Relaxed structures from a DFT study of Hf at the Σ9 (221)[1-10] symmetric tilt grain boundary in fcc Cu

They can include metastable forms and reference structures, such as a clean host or a free molecule. Learned potentials proposed many of the starting structures, and made any amorphous part.

A periodic cell (Cu159Hf), relaxed in r2SCAN with the first 24 atoms held:
160
Lattice="5.0567 7.5851 0 -5.0567 7.5851 0 0 0 24.3459" pbc="T T T"
Cu 0 0.867 0.545
Cu -2.528 8.452 0.545
Cu 0 8.452 0.545
Cu 2.528 8.452 0.545
Cu -1.264 2.915 1.049
Cu 1.264 2.915 1.049
Cu -1.264 10.5 1.049
Cu 1.264 10.5 1.049
Cu -2.529 5.087 1.557
Cu 0 5.087 1.557
Cu 2.529 5.087 1.557
Cu 0 12.672 1.557
Cu -3.793 8.88 22.789
Cu -1.264 8.88 22.789
Cu 1.264 8.88 22.789
Cu 3.793 8.88 22.789
Cu -2.529 6.708 23.297
Cu 0 6.707 23.297
Cu 2.529 6.708 23.297
Cu 0 14.293 23.297
Cu -1.264 4.66 23.801
Cu 1.264 4.66 23.801
Cu -1.264 12.245 23.801
Cu 1.264 12.245 23.801
Cu -3.791 7.146 2.213
Cu -1.262 7.147 2.214
Cu 1.267 7.144 2.209
Cu 3.794 7.144 2.208
Cu 0.005 1.68 2.854
Cu -2.524 9.264 2.856
Cu 0.004 9.265 2.854
Cu 2.533 9.266 2.851
Cu -1.259 3.817 3.379
Cu 1.27 3.816 3.381
Cu -1.261 11.4 3.382
Cu 1.268 11.402 3.379
Cu -2.523 5.915 3.972
Cu 0.007 5.912 3.979
Cu 2.534 5.91 3.981
Cu 0.003 13.497 3.98
Cu -3.785 8.007 4.617
Cu -1.255 8.007 4.617
Cu 1.274 8.004 4.606
Cu 3.799 8.004 4.606
Cu 0.01 2.545 5.181
Cu -2.52 10.128 5.189
Cu 0.007 10.131 5.182
Cu 2.537 10.132 5.179
Cu -1.256 4.665 5.751
Cu 1.277 4.657 5.762
Cu -1.258 12.241 5.762
Cu 1.275 12.251 5.75
Cu -2.517 6.76 6.38
Cu 0.013 6.755 6.382
Cu 2.54 6.751 6.382
Cu 0.009 14.341 6.382
Cu -3.78 8.856 6.99
Cu -1.253 8.858 6.99
Cu 1.276 8.853 6.966
Cu 3.804 8.854 6.967
Cu 0.011 3.398 7.521
Cu -2.516 10.972 7.549
Cu 0.014 10.982 7.521
Cu 2.541 10.995 7.521
Cu -1.253 5.515 8.138
Cu 1.282 13.1 8.138
Cu 1.279 5.502 8.151
Cu -1.25 13.087 8.15
Cu -5.043 7.593 8.787
Cu -2.511 7.603 8.819
Cu 0.021 7.594 8.786
Cu 2.546 7.58 8.776
Cu -1.26 2.143 9.283
Cu 1.294 9.728 9.282
Cu 1.278 2.125 9.354
Cu -1.245 9.709 9.354
Cu -2.51 4.278 9.898
Cu 0 4.256 9.863
Cu 2.548 4.256 9.905
Cu 0.037 11.841 9.863
Cu -3.787 6.297 10.574
Cu -1.224 6.3 10.572
Cu 1.291 6.284 10.607
Cu 3.811 6.284 10.608
Cu -0.063 0.919 11.131
Cu 0.101 8.502 11.131
Cu 2.548 8.472 11.101
Cu -1.281 2.978 11.588
Cu 1.195 3.15 11.623
Hf -2.511 8.516 11.587
Cu 1.32 10.561 11.588
Cu -1.157 10.731 11.623
Cu -2.501 6.309 12.729
Cu -0.025 6.684 12.688
Cu 2.552 6.741 12.71
Cu 0.073 14.27 12.688
Cu -1.135 4.519 13.345
Cu 1.319 4.721 13.325
Cu 1.191 12.106 13.343
Cu -1.265 12.306 13.324
Cu 0.06 2.386 13.683
Cu -0.015 9.978 13.687
Cu 2.551 10.005 13.721
Cu -2.507 10.148 13.764
Cu -3.718 7.963 14.34
Cu -1.294 7.964 14.339
Cu 1.265 7.977 14.399
Cu 3.834 7.975 14.4
Cu -2.507 5.823 15.084
Cu 0.005 5.902 15.069
Cu 2.549 5.92 15.087
Cu 0.036 13.486 15.069
Cu -1.242 3.697 15.607
Cu 1.269 3.759 15.596
Cu -1.236 11.345 15.598
Cu 1.276 11.283 15.607
Cu 0.034 1.632 16.152
Cu -2.512 9.243 16.153
Cu 0 9.218 16.153
Cu 2.546 9.207 16.168
Cu -3.768 7.152 16.806
Cu -1.259 7.152 16.807
Cu 1.269 7.152 16.825
Cu 3.818 7.151 16.825
Cu -2.515 5.011 17.395
Cu 0.004 5.025 17.391
Cu 2.541 5.026 17.39
Cu 0.023 12.611 17.392
Cu -1.252 2.897 17.962
Cu 1.275 2.911 17.953
Cu -1.249 10.497 17.954
Cu 1.277 10.483 17.962
Cu 0.015 0.83 18.586
Cu -2.518 8.418 18.576
Cu 0.008 8.415 18.586
Cu 2.54 8.41 18.591
Cu -3.778 6.312 19.171
Cu -1.257 6.312 19.171
Cu 1.272 6.307 19.171
Cu 3.805 6.307 19.171
Cu -2.519 4.18 19.738
Cu 0.008 4.179 19.735
Cu 2.537 4.18 19.734
Cu 0.011 11.764 19.735
Cu -1.257 2.093 20.368
Cu 1.271 2.095 20.364
Cu -1.259 9.68 20.364
Cu 1.27 9.678 20.369
Cu -5.051 7.59 20.968
Cu -2.522 7.595 20.968
Cu 0.005 7.59 20.969
Cu 2.534 7.588 20.97
Cu -1.26 5.457 21.493
Cu 1.269 5.455 21.492
Cu -1.259 13.04 21.492
Cu 1.269 13.043 21.493
Cu 0.003 3.343 22.135
Cu -2.526 10.929 22.135
Cu 0.001 10.928 22.135
Cu 2.531 10.928 22.137

A periodic cell (Cu159Hf), relaxed in r2SCAN with the first 24 atoms held:
160
Lattice="5.0567 7.5851 0 -5.0567 7.5851 0 0 0 24.3459" pbc="T T T"
Cu 0 0.867 0.545
Cu -2.528 8.452 0.545
Cu 0 8.452 0.545
Cu 2.528 8.452 0.545
Cu -1.264 2.915 1.049
Cu 1.264 2.915 1.049
Cu -1.264 10.5 1.049
Cu 1.264 10.5 1.049
Cu -2.529 5.087 1.557
Cu 0 5.087 1.557
Cu 2.529 5.087 1.557
Cu 0 12.672 1.557
Cu -3.793 8.88 22.789
Cu -1.264 8.88 22.789
Cu 1.264 8.88 22.789
Cu 3.793 8.88 22.789
Cu -2.529 6.708 23.297
Cu 0 6.707 23.297
Cu 2.529 6.708 23.297
Cu 0 14.293 23.297
Cu -1.264 4.66 23.801
Cu 1.264 4.66 23.801
Cu -1.264 12.245 23.801
Cu 1.264 12.245 23.801
Cu -3.791 7.134 2.208
Cu -1.261 7.131 2.204
Cu 1.267 7.134 2.208
Cu 3.795 7.135 2.208
Cu -2.522 9.242 2.847
Cu 0.006 9.242 2.847
Cu 0.006 1.663 2.854
Cu 2.535 9.248 2.854
Cu -1.258 3.792 3.383
Cu 1.269 3.791 3.377
Cu -1.259 11.377 3.358
Cu 1.271 11.376 3.378
Cu -2.52 5.879 3.977
Cu 0.006 5.879 3.977
Cu 2.534 5.881 3.972
Cu 0.008 13.467 3.972
Cu -3.782 7.966 4.604
Cu -1.254 7.959 4.601
Cu 1.274 7.965 4.604
Cu 3.803 7.97 4.606
Cu 0.011 2.507 5.185
Cu -2.513 10.086 5.156
Cu 0.007 10.084 5.156
Cu 2.541 10.093 5.185
Cu -1.252 12.188 5.721
Cu -1.252 4.612 5.769
Cu 1.274 4.612 5.758
Cu 1.279 12.197 5.759
Cu -2.515 6.692 6.384
Cu 0.017 6.692 6.385
Cu 2.545 6.695 6.371
Cu 0.014 14.281 6.37
Cu -3.775 8.794 6.951
Cu -1.248 8.784 6.953
Cu 1.28 8.793 6.951
Cu 3.809 8.803 6.969
Cu 0.015 3.343 7.545
Cu -2.518 10.896 7.484
Cu 0.022 10.896 7.483
Cu 2.546 10.928 7.545
Cu -1.242 12.974 8.102
Cu -1.243 5.443 8.173
Cu 1.283 5.446 8.17
Cu 1.287 13.032 8.171
Cu -2.503 7.525 8.782
Cu 0.019 7.525 8.784
Cu 2.559 7.501 8.767
Cu 0.015 15.088 8.766
Cu 1.256 2.023 9.28
Cu -1.241 2.06 9.314
Cu -1.242 9.64 9.278
Cu 1.318 9.606 9.281
Cu 2.473 4.073 9.816
Cu 0.106 11.658 9.816
Cu -2.479 4.191 9.938
Cu 0.001 4.192 9.939
Cu -1.24 6.266 10.636
Cu -3.693 6.245 10.653
Cu 1.214 6.25 10.654
Hf 3.815 6.049 10.759
Cu 0.057 0.859 11.121
Cu 2.53 8.447 11.126
Cu -2.478 8.488 11.125
Cu 0.009 8.49 11.127
Cu -1.235 2.889 11.639
Cu 1.29 2.942 11.619
Cu 1.294 10.53 11.619
Cu -1.238 10.624 11.601
Cu -2.487 6.78 12.755
Cu -0.002 6.779 12.754
Cu 2.485 6.823 12.848
Cu 0.084 14.41 12.848
Cu -1.243 4.689 13.198
Cu 1.295 4.712 13.198
Cu 1.275 12.299 13.198
Cu -1.242 12.326 13.294
Cu 0.034 2.527 13.738
Cu -2.494 10.128 13.725
Cu 0.012 10.128 13.725
Cu 2.54 10.113 13.738
Cu -1.244 8.082 14.432
Cu -3.737 8.099 14.474
Cu 1.249 8.099 14.473
Cu 3.812 8.083 14.463
Cu -2.509 5.934 15.041
Cu 0.016 5.934 15.041
Cu 2.537 5.943 15.092
Cu 0.026 13.528 15.092
Cu -1.247 3.801 15.554
Cu 1.284 3.804 15.557
Cu -1.247 11.385 15.596
Cu 1.278 11.388 15.556
Cu 0.018 1.725 16.2
Cu -2.502 9.318 16.208
Cu 0.006 9.318 16.207
Cu 2.544 9.311 16.2
Cu -3.774 7.206 16.823
Cu -1.251 7.201 16.811
Cu 1.273 7.206 16.823
Cu 3.806 7.206 16.834
Cu -2.515 5.068 17.369
Cu 0.012 5.068 17.37
Cu 2.541 5.067 17.391
Cu 0.013 12.652 17.391
Cu -1.252 2.969 17.965
Cu 1.276 2.967 17.967
Cu -1.252 10.552 17.991
Cu 1.277 10.553 17.968
Cu 0.01 0.875 18.596
Cu -2.518 8.458 18.593
Cu 0.01 8.458 18.592
Cu 2.538 8.461 18.596
Cu -3.783 6.344 19.166
Cu -1.255 6.342 19.163
Cu 1.272 6.344 19.167
Cu 3.801 6.346 19.177
Cu -2.52 4.217 19.737
Cu 0.008 4.217 19.737
Cu 2.535 4.217 19.745
Cu 0.01 11.803 19.745
Cu -1.258 2.125 20.37
Cu 1.271 2.123 20.37
Cu -1.258 9.704 20.375
Cu 1.27 9.708 20.371
Cu 0.006 0.028 20.971
Cu -2.524 7.61 20.967
Cu 0.005 7.61 20.967
Cu 2.533 7.613 20.971
Cu -1.259 5.474 21.492
Cu 1.268 5.476 21.494
Cu -1.26 13.059 21.497
Cu 1.27 13.06 21.494
Cu 0.003 3.353 22.139
Cu -2.526 10.938 22.139
Cu 0.002 10.938 22.139
Cu 2.53 10.938 22.139

A periodic cell (Cu159Hf), relaxed in r2SCAN with the first 24 atoms held:
160
Lattice="5.0567 7.5851 0 -5.0567 7.5851 0 0 0 24.3459" pbc="T T T"
Cu 0 0.867 0.545
Cu -2.528 8.452 0.545
Cu 0 8.452 0.545
Cu 2.528 8.452 0.545
Cu -1.264 2.915 1.049
Cu 1.264 2.915 1.049
Cu -1.264 10.5 1.049
Cu 1.264 10.5 1.049
Cu -2.529 5.087 1.557
Cu 0 5.087 1.557
Cu 2.529 5.087 1.557
Cu 0 12.672 1.557
Cu -3.793 8.88 22.789
Cu -1.264 8.88 22.789
Cu 1.264 8.88 22.789
Cu 3.793 8.88 22.789
Cu -2.529 6.708 23.297
Cu 0 6.707 23.297
Cu 2.529 6.708 23.297
Cu 0 14.293 23.297
Cu -1.264 4.66 23.801
Cu 1.264 4.66 23.801
Cu -1.264 12.245 23.801
Cu 1.264 12.245 23.801
Cu -3.788 7.134 2.211
Cu -1.261 7.134 2.21
Cu 1.268 7.136 2.213
Cu 3.796 7.137 2.213
Cu 0.008 1.662 2.853
Cu -2.52 9.245 2.852
Cu 0.008 9.247 2.853
Cu 2.536 9.251 2.853
Cu -1.257 3.798 3.38
Cu 1.276 3.801 3.37
Cu -1.258 11.384 3.371
Cu 1.275 11.384 3.38
Cu -2.518 5.887 3.986
Cu 0.009 5.887 3.982
Cu 2.538 5.883 3.965
Cu 0.01 13.472 3.982
Cu -3.78 7.97 4.613
Cu -1.25 7.97 4.613
Cu 1.279 7.975 4.611
Cu 3.806 7.977 4.611
Cu 0.026 2.52 5.164
Cu -2.512 10.095 5.172
Cu 0.006 10.105 5.164
Cu 2.544 10.101 5.182
Cu 1.278 4.614 5.749
Cu -1.243 12.199 5.748
Cu -1.248 4.62 5.765
Cu 1.283 12.205 5.765
Cu -2.507 6.704 6.396
Cu 0.024 6.708 6.396
Cu 2.552 6.683 6.365
Cu 0.019 14.294 6.397
Cu -3.759 8.815 6.965
Cu -1.253 8.814 6.966
Cu 1.27 8.82 6.961
Cu 3.832 8.819 6.961
Cu 0.013 3.331 7.522
Cu -2.506 10.935 7.521
Cu 0.032 10.916 7.522
Cu 2.551 10.927 7.552
Cu -1.253 5.432 8.177
Cu 1.245 5.389 8.151
Cu -1.193 12.975 8.151
Cu 1.306 13.016 8.176
Cu -4.953 7.522 8.787
Cu -2.503 7.529 8.792
Cu -0.054 7.523 8.786
Hf 2.553 7.513 8.944
Cu 1.302 2.102 9.3
Cu -1.203 2.166 9.339
Cu -1.246 9.688 9.301
Cu 1.257 9.755 9.339
Cu 0.035 4.229 9.941
Cu 2.559 4.219 9.922
Cu 0.026 11.818 9.943
Cu -2.497 4.233 9.965
Cu -3.756 6.261 10.661
Cu -1.243 6.258 10.664
Cu 1.26 6.149 10.801
Cu 3.853 6.153 10.799
Cu 0.006 0.854 11.092
Cu 0.073 8.436 11.089
Cu -2.489 8.454 11.108
Cu 2.567 8.538 11.375
Cu 1.303 2.913 11.626
Cu -1.201 2.979 11.649
Cu -1.229 10.499 11.627
Cu 1.274 10.562 11.65
Cu 2.548 6.706 12.805
Cu -2.508 6.771 12.755
Cu -0.005 6.782 12.78
Cu 0.046 14.368 12.781
Cu -1.248 4.71 13.239
Cu 1.266 4.673 13.231
Cu -1.226 12.259 13.231
Cu 1.288 12.295 13.24
Cu 0.025 2.511 13.749
Cu -2.502 10.1 13.738
Cu 0.028 10.098 13.749
Cu 2.555 10.114 13.744
Cu -3.768 8.061 14.442
Cu -1.246 8.061 14.441
Cu 1.293 8.059 14.431
Cu 3.807 8.059 14.431
Cu -2.51 5.931 15.059
Cu 0.024 5.927 15.058
Cu 2.547 5.909 15.071
Cu 0.012 13.512 15.059
Cu -1.243 3.795 15.573
Cu 1.281 3.783 15.574
Cu -1.244 11.368 15.574
Cu 1.283 11.38 15.573
Cu 0.015 1.704 16.194
Cu -2.51 9.292 16.195
Cu 0.022 9.289 16.193
Cu 2.546 9.295 16.192
Cu -3.779 7.191 16.817
Cu -1.248 7.191 16.817
Cu 1.28 7.191 16.817
Cu 3.806 7.192 16.817
Cu -2.514 5.061 17.383
Cu 0.017 5.061 17.381
Cu 2.543 5.055 17.384
Cu 0.012 12.646 17.381
Cu -1.25 2.956 17.965
Cu 1.277 2.953 17.969
Cu -1.25 10.538 17.969
Cu 1.278 10.541 17.965
Cu 0.011 0.864 18.592
Cu -2.518 8.448 18.589
Cu 0.011 8.449 18.59
Cu 2.539 8.45 18.589
Cu -3.783 6.338 19.168
Cu -1.253 6.338 19.168
Cu 1.275 6.338 19.169
Cu 3.802 6.338 19.169
Cu -2.519 4.209 19.738
Cu 0.01 4.21 19.739
Cu 2.538 4.209 19.74
Cu 0.009 11.795 19.738
Cu -1.258 2.117 20.367
Cu 1.271 2.116 20.37
Cu -1.258 9.701 20.37
Cu 1.271 9.703 20.367
Cu 0.004 0.022 20.969
Cu -2.523 7.607 20.969
Cu 0.007 7.608 20.969
Cu 2.534 7.609 20.969
Cu -1.259 5.47 21.493
Cu 1.269 5.472 21.494
Cu -1.26 13.057 21.494
Cu 1.269 13.056 21.493
Cu 0.002 3.351 22.136
Cu -2.526 10.936 22.138
Cu 0.002 10.936 22.136
Cu 2.53 10.936 22.137

A periodic cell (Cu159Hf), relaxed in r2SCAN with the first 24 atoms held:
160
Lattice="5.0567 7.5851 0 -5.0567 7.5851 0 0 0 24.3459" pbc="T T T"
Cu 0 0.867 0.545
Cu -2.528 8.452 0.545
Cu 0 8.452 0.545
Cu 2.528 8.452 0.545
Cu -1.264 2.915 1.049
Cu 1.264 2.915 1.049
Cu -1.264 10.5 1.049
Cu 1.264 10.5 1.049
Cu -2.529 5.087 1.557
Cu 0 5.087 1.557
Cu 2.529 5.087 1.557
Cu 0 12.672 1.557
Cu -3.793 8.88 22.789
Cu -1.264 8.88 22.789
Cu 1.264 8.88 22.789
Cu 3.793 8.88 22.789
Cu -2.529 6.708 23.297
Cu 0 6.707 23.297
Cu 2.529 6.708 23.297
Cu 0 14.293 23.297
Cu -1.264 4.66 23.801
Cu 1.264 4.66 23.801
Cu -1.264 12.245 23.801
Cu 1.264 12.245 23.801
Cu -3.789 7.137 2.214
Cu -1.261 7.138 2.215
Cu 1.268 7.137 2.212
Cu 3.795 7.137 2.212
Cu -2.521 9.257 2.845
Cu 0.006 1.668 2.856
Cu 0.008 9.253 2.856
Cu 2.536 9.254 2.857
Cu -1.257 3.801 3.381
Cu 1.272 3.802 3.382
Cu -1.256 11.386 3.383
Cu 1.273 11.386 3.382
Cu -2.52 5.888 3.983
Cu 0.009 5.889 3.983
Cu 2.537 5.889 3.983
Cu 0.009 13.474 3.982
Cu -3.775 7.988 4.605
Cu -1.257 7.987 4.607
Cu 1.278 7.981 4.612
Cu 3.804 7.98 4.612
Cu 0.013 2.524 5.186
Cu -2.515 10.111 5.177
Cu 0.014 10.109 5.187
Cu 2.543 10.108 5.186
Cu -1.248 4.622 5.772
Cu 1.28 4.625 5.77
Cu -1.249 12.211 5.77
Cu 1.278 12.207 5.772
Cu -2.51 6.709 6.382
Cu 0.007 6.717 6.369
Cu 2.547 6.709 6.389
Cu 0.03 14.302 6.369
Cu -3.77 8.829 6.96
Cu -1.247 8.828 6.961
Cu 1.283 8.821 6.966
Cu 3.813 8.823 6.965
Cu 0.023 3.361 7.561
Cu -2.507 10.944 7.568
Cu 0.019 10.946 7.562
Cu 2.55 10.938 7.551
Cu -1.249 5.44 8.179
Cu 1.268 5.449 8.169
Cu -1.221 13.033 8.169
Cu 1.297 13.025 8.178
Cu -5.02 7.538 8.727
Cu -2.505 7.538 8.74
Cu 0.013 7.537 8.73
Cu 2.554 7.541 8.765
Cu -1.247 2.081 9.311
Cu 1.263 2.07 9.315
Cu -1.211 9.655 9.315
Cu 1.3 9.666 9.311
Cu -2.5 4.18 9.968
Cu -0.033 4.193 10.002
Cu 0.087 11.777 10.004
Hf 2.556 4.238 10.227
Cu -3.744 6.254 10.602
Cu -1.254 6.255 10.603
Cu 1.218 6.385 10.576
Cu 3.897 6.383 10.574
Cu 0.025 0.831 11.073
Cu -2.494 8.387 11.051
Cu 0.043 8.42 11.074
Cu 2.563 8.444 11.126
Cu -1.24 2.864 11.676
Cu 1.304 10.452 11.675
Cu 1.239 2.697 11.79
Cu -1.177 10.284 11.788
Cu -2.51 6.717 12.721
Cu 0.006 6.711 12.715
Cu 2.549 6.651 12.665
Cu 0.033 14.294 12.714
Cu 1.27 4.637 13.164
Cu -1.254 4.663 13.23
Cu -1.23 12.221 13.165
Cu 1.292 12.246 13.232
Cu -0.017 2.522 13.846
Cu -2.503 10.116 13.834
Cu 0.066 10.103 13.847
Cu 2.553 10.089 13.779
Cu -3.78 8.037 14.393
Cu -1.238 8.036 14.395
Cu 1.296 8.007 14.374
Cu 3.803 8.009 14.373
Cu -2.511 5.924 15.037
Cu 0.02 5.905 15.028
Cu 2.546 5.892 15.003
Cu 0.016 13.49 15.029
Cu -1.255 3.797 15.598
Cu 1.277 3.795 15.593
Cu -1.238 11.38 15.595
Cu 1.293 11.383 15.6
Cu 0.012 1.678 16.189
Cu -2.512 9.269 16.186
Cu 0.022 9.262 16.191
Cu 2.545 9.265 16.17
Cu -3.78 7.177 16.8
Cu -1.249 7.176 16.8
Cu 1.281 7.171 16.787
Cu 3.805 7.171 16.785
Cu -2.514 5.064 17.386
Cu 0.013 5.057 17.383
Cu 2.543 5.059 17.371
Cu 0.017 12.643 17.384
Cu -1.253 2.943 17.961
Cu 1.276 2.944 17.964
Cu -1.25 10.528 17.965
Cu 1.279 10.528 17.962
Cu 0.01 0.85 18.58
Cu -2.518 8.439 18.58
Cu 0.012 8.435 18.58
Cu 2.539 8.435 18.573
Cu -3.782 6.334 19.168
Cu -1.254 6.334 19.167
Cu 1.275 6.332 19.159
Cu 3.804 6.333 19.159
Cu -2.519 4.204 19.735
Cu 0.009 4.204 19.736
Cu 2.538 4.205 19.73
Cu 0.01 11.789 19.737
Cu -1.259 2.11 20.361
Cu 1.269 2.11 20.364
Cu -1.258 9.696 20.364
Cu 1.271 9.694 20.361
Cu 0.005 0.019 20.967
Cu -2.522 7.606 20.967
Cu 0.007 7.604 20.967
Cu 2.535 7.603 20.963
Cu -1.26 5.469 21.491
Cu 1.269 5.469 21.49
Cu -1.259 13.053 21.49
Cu 1.269 13.054 21.492
Cu 0.002 3.35 22.133
Cu -2.527 10.936 22.132
Cu 0.002 10.934 22.133
Cu 2.53 10.934 22.133

A periodic cell (Cu159Hf), relaxed in r2SCAN with the first 24 atoms held:
160
Lattice="5.0567 7.5851 0 -5.0567 7.5851 0 0 0 24.3459" pbc="T T T"
Cu 0 0.867 0.545
Cu -2.528 8.452 0.545
Cu 0 8.452 0.545
Cu 2.528 8.452 0.545
Cu -1.264 2.915 1.049
Cu 1.264 2.915 1.049
Cu -1.264 10.5 1.049
Cu 1.264 10.5 1.049
Cu -2.529 5.087 1.557
Cu 0 5.087 1.557
Cu 2.529 5.087 1.557
Cu 0 12.672 1.557
Cu -3.793 8.88 22.789
Cu -1.264 8.88 22.789
Cu 1.264 8.88 22.789
Cu 3.793 8.88 22.789
Cu -2.529 6.708 23.297
Cu 0 6.707 23.297
Cu 2.529 6.708 23.297
Cu 0 14.293 23.297
Cu -1.264 4.66 23.801
Cu 1.264 4.66 23.801
Cu -1.264 12.245 23.801
Cu 1.264 12.245 23.801
Cu -3.791 7.143 2.211
Cu -1.261 7.139 2.184
Cu 1.269 7.143 2.211
Cu 3.796 7.144 2.216
Cu -2.522 9.26 2.849
Cu 0.007 9.261 2.85
Cu 0.006 1.676 2.859
Cu 2.537 9.261 2.859
Cu -1.257 3.807 3.38
Cu 1.271 3.812 3.378
Cu -1.257 11.401 3.376
Cu 1.272 11.397 3.377
Cu -2.514 5.908 3.965
Cu 0.004 5.907 3.965
Cu 2.538 5.911 3.983
Cu 0.008 13.495 3.983
Cu -3.783 8 4.616
Cu -1.253 7.984 4.575
Cu 1.278 8 4.617
Cu 3.805 8.001 4.625
Cu 0.015 2.54 5.191
Cu -2.515 10.125 5.167
Cu 0.014 10.127 5.166
Cu 2.54 10.125 5.191
Cu 1.268 4.662 5.741
Cu 1.292 12.248 5.74
Cu -1.249 4.65 5.756
Cu -1.249 12.243 5.757
Cu -2.517 6.732 6.369
Cu 0.024 6.731 6.368
Cu 2.548 6.744 6.399
Cu 0.015 14.33 6.399
Cu -1.243 8.814 6.908
Cu -3.77 8.858 6.99
Cu 1.282 8.858 6.991
Cu 3.812 8.856 6.986
Cu 0.01 3.409 7.548
Cu -2.532 10.989 7.503
Cu 0.046 10.989 7.501
Cu 2.561 10.995 7.547
Cu -1.242 5.502 8.158
Cu 1.303 5.466 8.16
Cu -1.241 13.058 8.184
Cu 1.271 13.053 8.157
Cu -2.566 7.527 8.762
Cu 0.086 7.527 8.759
Cu -5.053 7.579 8.796
Cu 2.574 7.578 8.794
Cu 1.207 2.139 9.333
Cu -1.239 2.151 9.323
Cu 1.372 9.722 9.334
Hf -1.239 9.678 9.405
Cu -2.485 4.317 9.963
Cu 0.01 4.318 9.964
Cu 2.522 4.338 9.991
Cu 0.061 11.921 9.987
Cu 3.822 6.338 10.63
Cu -3.751 6.386 10.613
Cu -1.237 6.435 10.58
Cu 1.278 6.388 10.612
Cu 0.012 0.904 11.175
Cu 2.581 8.489 11.173
Cu -2.542 8.506 11.423
Cu 0.078 8.506 11.415
Cu -1.234 2.968 11.618
Cu 1.284 2.982 11.62
Cu 1.306 10.568 11.621
Cu -1.233 10.651 11.755
Cu -2.491 6.559 12.731
Cu 0.003 6.562 12.729
Cu 2.53 6.685 12.725
Cu 0.041 14.269 12.726
Cu -1.243 4.57 13.318
Cu 1.307 4.618 13.302
Cu 1.263 12.202 13.303
Cu -1.244 12.297 13.366
Cu 0.029 2.431 13.723
Cu 2.549 10.016 13.724
Cu -2.507 10.052 13.763
Cu 0.028 10.051 13.764
Cu -3.751 7.978 14.381
Cu -1.245 7.976 14.36
Cu 1.263 7.977 14.381
Cu 3.813 7.977 14.401
Cu -2.503 5.871 15.075
Cu 0.009 5.871 15.074
Cu 2.532 5.902 15.086
Cu 0.033 13.487 15.087
Cu -1.247 3.715 15.603
Cu 1.279 3.734 15.594
Cu -1.247 11.326 15.608
Cu 1.285 11.318 15.594
Cu 0.022 1.635 16.167
Cu -2.507 9.224 16.168
Cu 0.012 9.223 16.169
Cu 2.54 9.22 16.166
Cu -3.771 7.152 16.818
Cu -1.25 7.151 16.813
Cu 1.271 7.151 16.819
Cu 3.806 7.151 16.823
Cu -2.515 5.018 17.391
Cu 0.012 5.019 17.391
Cu 2.541 5.022 17.395
Cu 0.014 12.607 17.394
Cu -1.252 2.903 17.964
Cu 1.278 2.908 17.959
Cu -1.252 10.495 17.966
Cu 1.275 10.492 17.959
Cu 0.012 0.829 18.588
Cu -2.518 8.416 18.588
Cu 0.009 8.415 18.589
Cu 2.537 8.414 18.588
Cu -3.782 6.309 19.17
Cu -1.255 6.309 19.169
Cu 1.273 6.31 19.171
Cu 3.802 6.31 19.173
Cu -2.521 4.179 19.738
Cu 0.009 4.18 19.737
Cu 2.537 4.182 19.741
Cu 0.009 11.767 19.741
Cu -1.258 2.093 20.368
Cu 1.27 2.095 20.367
Cu -1.258 9.68 20.369
Cu 1.27 9.68 20.367
Cu -5.051 7.591 20.97
Cu -2.523 7.591 20.969
Cu 0.005 7.591 20.97
Cu 2.534 7.591 20.971
Cu -1.26 5.456 21.491
Cu 1.268 5.457 21.493
Cu -1.26 13.043 21.494
Cu 1.269 13.043 21.493
Cu 0.002 3.343 22.137
Cu -2.527 10.928 22.137
Cu 0.003 10.928 22.137
Cu 2.531 10.928 22.138
